DFT results

## AuGeTeO6 (C2/c)
DFT-r2SCAN results
energy of formation: -0.97 eV per atom

## Ba2La2Se5 (Cmce)
r²SCAN+rVV10 results
elastic constant (C44): 33.9 GPa
elastic constant (C55): 26.4 GPa
elastic constant (C66): 13.9 GPa